Simulation summary

Dy3CuSnSe7 (space group P6_3) by r2SCAN -> mean on site force constant (Dy) 94 N/m, mean on site force constant (Cu) 93 N/m, mean on site force constant (Sn) 204 N/m, mean on site force constant (Se) 111 N/m
BaTm2Se4 (space group Pnma) by r2SCAN+rVV10 -> mean on site force constant (Ba) 73 N/m, mean on site force constant (Tm) 123 N/m, mean on site force constant (Se) 97 N/m